DFT-r2SCAN gives CaPtSi in P213 a solar absorptance αs (flat surface) of 47 %, a negative of the ratio of the real to the imaginary part of the permittivity at 633 nm of 0.00, a reflectance R at λ = 633 nm of 56 %, a luminous transmittance in daylight (10 nm film) of 25 %, a polarization-dependent reflectance difference (633 nm) of 0 points and a ratio of the two largest principal plasma energies (smaller/larger) of 1.

DFT-r2SCAN gives LiGaAl in I4mm a solar absorptance αs (flat surface) of 29 %, a negative of the ratio of the real to the imaginary part of the permittivity at 300 nm of 2.14, a reflectance R at λ = 300 nm of 84 % and a luminous transmittance in daylight (10 nm film) of 11 %.

DFT-r2SCAN predicts that Nb2CAs MAX phase in P63/mmc has a solar absorptance αs (flat surface) of 43 %, a negative of the ratio of the real to the imaginary part of the permittivity at 800 nm of 0.07, a reflectance R at λ = 800 nm of 59 %, a luminous transmittance in daylight (10 nm film) of 24 %, a polarization-dependent reflectance difference (800 nm) of 13 points and a ratio of the two largest principal plasma energies (smaller/larger) of 0.87.

DFT-r2SCAN gives PdAsS in Pmn2₁ a solar absorptance αs (flat surface) of 51 % and a luminous transmittance in daylight (200 nm film) of 0.0 %.